Computed values

With r2SCAN meta-GGA, we obtain for a (100) slab of NaCuSe in P4/nmm, #129 (film thickness 4.0 Å) a mean nearest-neighbour (NN) spacing of 2.508 Å, a slab thickness d between the centres of the outermost atoms of 2.183 Å and a smallest interatomic separation of 2.401 Å.
Calculations on Pd4S in P-421c, #114 with r2SCAN meta-GGA yield a near-Fermi-level density of states (DOS, window half-width ≈ 0.2 eV) of 0.507 states/eV per atom.
With HSE06 hybrid DFT, we obtain for a neutral Al-on-Sc antisite in ScAlN2 in R-3m (under +2% of biaxial strain in the (0001) plane ({111} on the underlying cubic axes), 32-atom cell) a calculated largest gap near EF of 1.813 eV and a calculated occupied-unoccupied gap of 1.813 eV.
With HSE06@PBE, we obtain for Ga4N3Cl3 in Cm a calculated electronic band gap of 3.15 eV.